Calculated properties

## interstitially O-doped asymmetric Σ75 52.2° (3 -4 0)/(2 -11 10) GB of CsCl-type NiAl, site ranked 73 of 141 from the most stable by a learned potential, 0.81 solute atoms per nm²
DFT-r2SCAN results
remark: not checked against measurements; it moved off that site as it relaxed; may depend on the cell's size
segregation energy relative to the most stable site in bulk NiAl (negative if bound): -1.55 eV